First-principles data

| Compound | Space group | Method | Result |
|---|---|---|---|
| TlAgI2 | I4/mcm, #140 | r2SCAN | D_calc 6.83 g/cm^3; energy relative to the most stable decomposition products 3 meV atom⁻¹; cohesive energy Ec 2.40 eV atom⁻¹ |
| BeAl2Te4 | I-4, #82 | r2SCAN+rVV10 | computed band gap Eg 2.06 eV |
| ScMnNi | Imma | r2SCAN | atomic volume 15.0 Å^3/atom |
| Be3B14 | R3m, #160 | r2SCAN | formation energy 0.00 eV atom⁻¹ |
| MnTaO4 | Pc | PBE | formation energy -2.31 eV atom⁻¹ |
| TlCd2SbTe4 | R-3m, #166 | r2SCAN+rVV10 | computed band gap Eg 0.76 eV |
| HgIn2O4 | Fd-3m, #227 | r2SCAN+rVV10 | B0 147 GPa |
| CsNa2AuO2 | Pnnm | HSE06 | computed minimum vertical gap between the valence and conduction bands 3.19 eV |